| formula | system | method | remark | quadrupole coupling C_Q of ¹⁷O [MHz] |
|---|---|---|---|---|
| low-density amorphous structure of InGaZnO$_4$ at 5.53 grams per cubic centimetre | O atom (bonded to 3 In and 1 Ga; 3.49 Å from the defect) at an O vacancy (charge 0; the missing O was bonded to 3 In and 1 Ga; nearest metals In at 1.5 Å, Ga at 1.8 Å, In at 2.6 Å, In at 2.7 Å and Ga at 3.2 Å) | LAK on r2SCAN geometries | such values missed their lab check; a learned potential made the glass; includes a lasting rearrangement of the glass | -2.34 |